Within a mean-field microkinetic model on r2SCAN+rVV10//rev-vdW-DF2 (worse than guessing on published processes), thermal atomic layer deposition of W on W(110) from W(CO)₆ and CH₃CH₂OH, with W(CO)₆ dosed first (doses: 10 Pa for 2 s then 100 Pa for 10 s, with 5 s purges) (remark: this model missed its lab check; the model has no sink for the precursor's carbon, so any that stays limits growth; no growth of W, with solid C favoured; that may be false, as this functional puts deposition too far uphill) is found to have a net W growth per cycle (100 °C) of 0.00 atoms/nm², a net W growth per cycle (200 °C) of 0.00 atoms/nm², a net W growth per cycle (300 °C) of 0.00 atoms/nm² and a net W growth per cycle (400 °C) of 0.00 atoms/nm².